According to r2SCAN+rVV10, Pt2IrTe6 [P-31m] has an average volume per atom of 24.7 Å³ per atom. At the r2SCAN+rVV10 level, tetragonal AgLuTe2 [P-42_1m, No. 113] shows an average volume per atom of 28.1 Å³ per atom. According to r²SCAN, Eu3Lu2Sb3O14 [R-3m] has an average volume per atom of 13.4 Å³ per atom. According to r2SCAN+rVV10, monoclinic SnGaSr2As [P2_1/m, No. 11] has an average volume per atom of 31.2 Å³ per atom.